Calculated properties

[GGA-PBEsol] BiSb3Se3Te3, sheet, +3% uniaxial strain in its plane, at right angles to a shortest lattice vector: transverse strain in the plane = -0.750 %